Computed values

When ZrTiCo2Cu2In2 in P-4m2 (+0.8% biaxial strain in the (110) plane) is calculated with r2SCAN+SOC, the average volume per atom is 15.1 A^3/atom. When vacancy-ordered double perovskite rubidium hexabromotellurate(IV) is calculated with DFT (r2SCAN), the average volume per atom is 35.6 A^3/atom. We ran PBEsol+D3(BJ) on ordered In₀.₂₅Ga₀.₇₅P₀.₇₅Sb₀.₂₅ in P3m1, #156 (at 3 GPa) and found that its average volume per atom is 22.2 A^3/atom. We ran hybrid DFT (HSE06) on ScRhPt2 in P4/mmm and found that its average volume per atom is 15.3 A^3/atom. We ran optB88-vdW on 211 MAX phase vanadium aluminium carbide and found that its average volume per atom is 12.0 A^3/atom. When In₂B₂AsP₃ in Pm, #6 is calculated with DFT (PBEsol), the average volume per atom is 18.0 A^3/atom. When ordered Mo₀.₂₅W₀.₇₅ in Immm, #71 is calculated with PET-OMat-S (machine-learned potential), the average volume per atom is 16.1 A^3/atom. We ran DFT (PBEsol) on Hg₂Tl₄Cl₃F in C222, #21 and found that its average volume per atom is 31.4 A^3/atom. When Li₅HF₄ in R-3m, #166 (+1% biaxial strain in the (0001) plane) is calculated with DFT (PBEsol), the average volume per atom is 8.2 A^3/atom. We ran DFT (PBEsol) on ScSeF in P4/nmm, #129 and found that its average volume per atom is 14.8 A^3/atom. We ran r2SCAN-L on NbRuPtAl in I-4m2 and found that its average volume per atom is 15.3 A^3/atom. When TiSn₃O₈ in Immm, #71 is calculated with HSE12s, the average volume per atom is 11.4 A^3/atom. We ran HSE12 on ordered In₀.₄Ga₀.₂Al₀.₄Sb in R3m, #160 and found that its average volume per atom is 31.3 A^3/atom. We ran PET-MAD-S 1.6 (machine-learned potential) on ZrNbGa₄ in F-43m, #216 and found that its average volume per atom is 16.0 A^3/atom. We ran r2SCAN+D3(BJ)-ATM on VMo in Cmmm, #65 and found that its average volume per atom is 14.3 A^3/atom. We ran PET-MAD-S 1.6 (machine-learned potential) on HfZrPd4 in Cmmm and found that its average volume per atom is 17.0 A^3/atom.